formula & case & theory & remark & result \\
\hline
amorphous Si3N4 slab terminated by NH2 (4.3 nm⁻²) and NH (4.3 nm⁻²) & surface Si atom (bonded to 4 N, and to N of the adsorbate; 1.7 Å below the adsorbate-free surface's top heavy atom) beside intact adsorbed pyridine, coverage 0.86 × 10¹⁴ cm⁻² & r2SCAN ΔSCF on r2SCAN+rVV10 geometries & its lab check passed, but had no case like this; one small patch, and a learned potential made the glass; the surface is metastable, as it has a lower form & Si 2p3/2 core ionization energy (relative to the vacuum level of the surface with no adsorbate, calibrated using one experimental peak) 105.42 eV; ΔBE(Si 2p3/2) vs. the substrate peak 0.18 eV; initial-state contribution to the substrate-referenced silicon 2p3/2 binding-energy shift 0.24 eV; core-hole screening contribution to the Si 2p3/2 BE shift relative to the substrate signal -0.06 eV \\
(101) surface of α-cristobalite SiO2 bearing 2.4 trimethylsiloxy and 2.4 OH groups per square nanometer & surface Si atom (bonded to O and 2 C, and to O of the adsorbate; 1.3 Å below the adsorbate-free surface's top heavy atom) beside reacted H2O2 (split into CH4O (with CH3 from the slab, with no bond to the surface) and OH (on Si)), coverage 0.61 × 10¹⁴ cm⁻² & PBEsol ΔSCF on r2SCAN+rVV10 geometries & its lab check passed, but had no case like this; one of several forms of this termination; other products may be lower & Si 2p3/2 core ionization energy (relative to the vacuum level of the surface with no adsorbate, calibrated using one experimental peak) 105.80 eV; ΔBE(Si 2p3/2) vs. the substrate peak -1.79 eV \\